DFT results

crystal, symmetry, system, method, remark, result
"bare NiSi(010), in the setting Pnma, whose b is the shortest axis", -, "Si atom (bonded to C and 3 Cl, and to Si of the surface) of intact adsorbed SiMeCl3, coverage 0.89 per nm²", PBEsol ΔSCF on r²SCAN+rVV10 geometries, "its lab check passed, but had no case like this; the thin slab distorts; the surface is metastable, as it has a lower form; at best metastable, as a reacted form is lower", "Si 2p3/2 binding energy (referenced to the Fermi level, calibrated to one measured line) 101.35 eV; Si 2p3/2 relative binding energy (substrate line set to zero) 1.58 eV"
reaction of adsorbed NH3 with adsorbed O to give adsorbed NH2 and adsorbed OH on Ru(0001) pre-covered with 7.9 O atoms per nm², -, slab cell with a surface area of 1.02 nm², optB88-vdW//rev-vdW-DF2, the same calculation in rev-vdW-DF2 missed its lab check on clean surfaces' barriers; no saddle was found on the path, "energy of the highest point on the proposed reaction path with respect to the isolated adsorbed products 0.44 eV; coverage-induced shift of the proposed path's energy maximum (vs. clean surface, gas-phase reference) 0.69 eV"
low-density amorphous InGaZnO4 (5.24 g/cm³), -, "Zn atom (neighbours O at 1.90, 1.95 and 2.06 Å; H at 1.64 Å; nearest metal Zn at 2.82 Å; 1.64 Å from the defect) at an O vacancy holding one H (charge 0; as H on metal; the missing O was bonded to 1 Ga and 2 Zn; nearest metals Ga at 1.8 Å, Zn at 1.9 Å, Zn at 2.1 Å, Zn at 2.8 Å and Zn at 3.8 Å)", LAK on r²SCAN geometries, a learned potential made the glass; it may ionize in a larger cell; this form is never the stable one in HSE06, integrated s spin density within the atom's PAW sphere 0.008 electrons; p contribution to the atom's net spin in its projector augmented-wave (PAW) sphere 0.011 electrons; local d spin magnetization in the PAW sphere 0.008 electrons
amorphous In-Ga-O with In:Ga = 1:2, -, "O atom (bonded to 2 In and 2 Ga; 2.80 Å from the defect) at interstitial H (charge +1; as a hydroxyl; nearest metals Ga at 2.4 Å, Ga at 2.5 Å, In at 2.6 Å, In at 2.9 Å and In at 3.1 Å)", r2SCAN, "not checked against measurements; a learned potential made the glass; without the cell's charged background, about 0.2 eV higher per unit of positive charge; with the core hole its sign may differ", initial-state O 1s core-level shift (CLS) from the mean O binding energy in the defect-free film -0.13 eV; defect-induced initial-state shift in the O 1s binding energy of the same atom -0.15 eV
gaseous HMe-amd, -, "name: N,N'-dimethylacetamidine", binary-encounter-Bethe (BEB) theory on Hartree-Fock orbitals with an ωB97M-V threshold, -, maximum total EI cross section 14.5 Å²
rocksalt (RS) GaN supercell with substitutional doping of 2.08 Be per 100 cations and 2.08 O per 100 anions, -, "0 GPa, Ga47BeN47O quasirandom supercell, single configuration", r2SCAN, the same calculation in r2SCAN+rVV10 missed its lab check, energy above the wurtzite phase 931.5 meV per formula unit
anatase TiO2, I41/amd, Ru on Ti's site, DD-RSH-CAM, -, 0–0 transition energy for hole capture starting from charge state 0 2.68 eV; relaxation energy for hole capture in charge state 0 0.83 eV; mean phonon energy Eph for capture of a hole by the 0 charge state 91 meV; lower bound on the Huang–Rhys factor S for hole capture in charge state 0 9.1; classical barrier height Eb for nonradiative h⁺ capture at q = 0 1.02 eV; luminescence band maximum for radiative capture of a hole by the defect with charge 0 1.84 eV
interstitial H in a stack of amorphous Al2O3 between TiN(001) electrodes with 5.2 more O per nm², -, "2.5 Å from the electrode's outer plane at interface 1, 8.6×10¹³ per cm²", PBEsol, one site in one model, number of electrons transferred from the defect to the electrode (Bader) 0.31; Bader charge on H 0.61 e
a-SiO2 (4.1 OH/nm²), -, "Sn atom (in C2H6NSn; bonded to N, and to 3 O of the surface) of the adsorbed product of the step O-H* + (O)2Sn(NMe2)2* → (O)3Sn(NMe2)* + HNMe2 (earlier: Sn(NMe2)4 binds at O-H and loses NMe2 as HNMe2, then the grafted group loses NMe2 as HNMe2 to another O-H), adsorption density 0.69 nm⁻²", PBEsol ΔSCF on r²SCAN+rVV10 geometries, "its lab check passed, but had no case like this; one small patch, and a learned potential made the glass; the surface is metastable, as it has a lower form; its calibration, in a metal, may not carry over; the product may have lower forms", Sn 3d5/2 XPS binding energy referred to the vacuum level of the surface before adsorption and calibrated to a single measured peak 493.16 eV
substitutional N at the O site with added H near the interface between amorphous Al2O3 and bixbyite In2O3(001), -, "7.2 Å from interface 1, on the bixbyite In2O3 side", HISS, one site in one model; shallow levels aren't counted; the passivant doesn't stay bonded at the defect, most stable charge state for EF at the bixbyite In2O3 VBM 4 e; equilibrium charge state (EF at the CBM of bixbyite-type In2O3) 0.00 e
"(2×1) Si(100) with F on every dimer atom, one each", -, "etch step (*Si)2(*SiF)Si• + BCl3(g) → (*Si)2(*SiF)SiCl + BCl2(g) (the dangling bond taking Cl from BCl3), 1.18 nm² slab cell", r²SCAN+rVV10, -, difference in zero-point vibrational energy between the separated products and the separated reactants -0.04 eV
the reaction SiH3Br* → SiH3* + Br* on Mo(110), -, -, r²SCAN+rVV10//rev-vdW-DF2, "the same calculation in rev-vdW-DF2 missed its lab check; it probably has a faster way to split; no saddle, as the path falls straight to the products", ΔE_max of the proposed path vs. adsorbed reactant 0.09 eV; E_max of the proposed path vs. gas-phase reactant -2.78 eV
gaseous MgCl(OEt), -, -, PBE0-D3(BJ), -, dipole moment 1.69 D; HOMO energy level -7.37 eV; calculated ΔE_HOMO-LUMO 5.95 eV; E_ZPE 186.8 kJ/mol; S°(298 K) 354 J/(mol K); harmonic wavenumber of the strongest infrared band 1276 cm^-1
rutile-phase TiO2 containing 2 La in place of Ti and 1 vacant O site per 8 formula units, -, "(110) film, 0% biaxial misfit strain, most stable of the configurations tested, P1 phase, ideal rutile frame with a ≤ b", PBEsol on r²SCAN+rVV10 geometries, not checked against measurements; the rutile cell is partly reconstructed; for one orientation of the dopants, a-axis Born effective charge averaged over the O atoms -2.44 e; ⟨Z*bb⟩ of O -2.51 e; average dynamical effective charge of oxygen in the c direction -2.83 e
an isolated pair of neutral O and Ag atoms, -, "lowest electronic state found, head-on collision, by centre-of-mass energy", scalar-relativistic r²SCAN, not checked against measurements, internuclear separation at closest approach for E = 1 eV 1.518 angstrom; internuclear separation at closest approach for E = 3 eV 1.440 angstrom; internuclear separation at closest approach for E = 10 eV 1.289 angstrom; internuclear separation at closest approach for E = 30 eV 1.099 angstrom; internuclear separation at closest approach for E = 100 eV 0.861 angstrom; internuclear separation at closest approach for E = 300 eV 0.655 angstrom
pristine GaAs(110) after adsorption of 8.9 HF/nm², -, 1.35 nm² slab cell, r²SCAN+rVV10, -, mean Bader charge (added F bonded to 1 Ga and 1 H) -0.77 e; mean F-Ga bond length (added F bonded to 1 Ga and 1 H) 1.945 Å; mean F-H bond length (added F bonded to 1 Ga and 1 H) 1.148 Å